Within r2SCAN+rVV10, Zr2TiMo4Se14 in P312 is found to have a volume of 23.5 Å³/atom.

CuPdTe3 in #11 was studied in r2SCAN+rVV10, where its volume equals 24.1 Å³/atom.

Within r2SCAN+U, NiMnO2 in #58 is found to have a volume of 10.1 Å³/atom.

ScPd2Bi in #139 was studied in r2SCAN+rVV10, where its volume equals 18.5 Å³/atom.

In2VTe4 in P-3m1 was studied in r2SCAN+rVV10, where its volume equals 33.0 Å³/atom.

Within r2SCAN meta-GGA, Mg5Si in #11 is found to have a volume of 22.2 Å³/atom.

Ba2CuTaTe5 in #6 was studied in r2SCAN meta-GGA, where its volume equals 38.3 Å³/atom.

Within r2SCAN meta-GGA, NaTcO(AsO4) in C2/c is found to have a volume of 12.3 Å³/atom.